## germanium (100) surface in the 2×1 reconstruction with one hydrogen atom bonded to each dimer atom, surface Ge atom (bonded to 4 Ge; 1.3 Å below the surface's top heavy atom; one of 8 alike)
HSE06 ΔSCF on r²SCAN+rVV10 geometries results
remark: a 3p hole stands in for the 3d one
Ge 3d5/2 binding energy (referenced to the vacuum level, calibrated to one measured line): 33.71 eV
Ge 3d5/2 BE shift from the substrate signal: 0.00 eV

## selenium-doped InAs (F-43m) with a dopant concentration of 6.6×10²⁰ atoms/cm³ (3.7% of the arsenic replaced), periodic array of neutral dopants, at the undoped r2SCAN+rVV10 lattice, no spin-orbit coupling
LAK on r²SCAN geometries results
remark: not checked against measurements; the sampled k-points may miss some valleys
Fermi level referenced to the CBM in the charged, jellium-compensated undoped cell with as many conduction electrons: 1.213 eV

## a-SiO2 terminated by OH at an areal density of 4.1 nm⁻², gain peak (mostly the O-H stretch of hydrogen-bonded OH bonded to Si) in the infrared difference spectrum (after less before, reacting groups only, field normal to the surface, 20 cm-1 line width) of the step O-H* + O-MoCl4* → (O)2MoCl3* + HCl (earlier: MoCl5 binds at O-H and loses Cl as HCl), 1.5 nm² cell
r²SCAN+rVV10 results
remark: not checked against measurements; one small patch, and a learned potential made the glass; the product may have lower forms
per-cell gain in infrared absorption intensity, given as that of one equally tall line: 26 km/mol

## h-boron nitride, H-vacancy pair (H_i–V_N), at the measured lattice, charge -1, spin 1/2, about Cs symmetry, nucleus: B with 2 N at 1.48 to 1.58 Å and 1 B at 1.86 Å, with the most spin, mean of 2 alike
DFT-HSE06 results
remark: in a test radical the isotropic part was over 25% off the all-electron value
A(¹¹B) principal value (smallest in magnitude): -3.78 MHz
intermediate-magnitude principal value of the ¹¹B hyperfine tensor: -6.27 MHz
largest-magnitude principal value of the ¹¹B hyperfine tensor: 55.2 MHz
core-polarization contribution to the ¹¹B isotropic hyperfine coupling constant: -27.5 MHz

## unsupported 12-cation-layer (001) slab cleaved from ferroelectric o-HfO2 (Pca21), polar axis c, with 1 × (F⁻ added on the positive face and O replaced by F on the negative face) per 26 Å² cell
r²SCAN+rVV10 results
remark: not checked against measurements
mean cation q_Bader (cation layer 1 from the +P face): 2.63 e
mean cation q_Bader (cation layer 2 from the +P face): 2.66 e
mean cation q_Bader (cation layer 3 from the +P face): 2.66 e
mean cation q_Bader (cation layer 4 from the +P face): 2.66 e
mean cation q_Bader (cation layer 5 from the +P face): 2.66 e
mean cation q_Bader (cation layer 6 from the +P face): 2.66 e

## the reaction SiHCl2* → SiHCl* + Cl* on Si-terminated NiSi2(111)
harmonic transition-state theory on r²SCAN+rVV10//rev-vdW-DF2 results
remark: the same calculation in rev-vdW-DF2 missed its lab check on barriers
log10(k1/s⁻¹), forward step, T = 200 °C: 3.5
log10(k1/s⁻¹), forward step, T = 300 °C: 5.0
log10(k1/s⁻¹), forward step, T = 400 °C: 6.1
log10(k_rev/s⁻¹) at 300 °C, per site at unit coverages: 4.8

## adsorbed H atom on the Ir(111) surface, 1.7 H atoms/nm², most stable site
rev-vdW-DF2 results
signed vertical distance of H above the clean slab's top atoms: 1.69 Å
nearest-neighbor H–Ir distance: 1.61 Å
Bader net atomic charge Q(H): -0.02 e

## ordered In0.75Al0.25As (P-43m), Ni dopant on an In site, an ordered alloy
r²SCAN+rVV10 results
no. of unpaired electrons for defect charge 0: 3
no. of unpaired electrons for defect charge -1: 2
Ni site-projected magnetic moment inside the PAW augmentation sphere, defect charge 0: 1.29 μB
Ni site-projected magnetic moment inside the PAW augmentation sphere, defect charge -1: 1.21 μB

## gaseous MgF(NH2)⁻, doublet, anion of: amidofluoromagnesium
ωB97X-D3(BJ) results
Mg–F distance: 1.830 Å
Mg–N distance: 1.954 Å
F–Mg–N angle: 123 degrees

## non-crystalline InGaZnO4, Ga atom (with a share of the trapped electrons; neighbours O at 1.84, 1.90 and 1.99 Å; nearest metal Zn at 2.51 Å; 1.69 Å from the defect) at an O vacancy (charge 0; the missing O was bonded to 1 In, 1 Ga and 2 Zn; nearest metals Ga at 1.7 Å, Zn at 1.8 Å, Zn at 2.3 Å, In at 2.4 Å and Zn at 3.2 Å)
DFT-r2SCAN results
remark: such values missed their lab check; a learned potential made the glass
NQCC C_Q for Ga-71: -23.8 MHz
electric field gradient asymmetry parameter: 0.80

## gas-phase ion-pair formation e⁻ + AlMe(NH3) → Al(NH3)⁺ + CH3⁻ + e⁻
PBE0-D3(BJ)//ωB97X-D3(BJ) results
remark: not checked against measurements
minimum energy thermochemically required for the reaction at 0 K: 7.97 eV

## SiO2 on 4H-SiC(11-20), Si atom (bonded to 2 O at 1.61 to 1.65 Å and 2 C at 1.89 to 2.10 Å; 1.4 Å from the defect's centre; 0.5 Å into the amorphous SiO2 from the interface) at an O vacancy (charge 0; 0.6 Å into the amorphous SiO2 from the interface) in a stack
HSE06 ΔSCF results
remark: atoms' shifts narrowly missed their lab check; one small model of the interface; the frozen core made Si's shifts 12% too large in test molecules; includes this model's interface dipole
Si 2p core-level shift (CLS) referenced to the average binding energy inside the 4H-SiC with the defect absent: 1.71 eV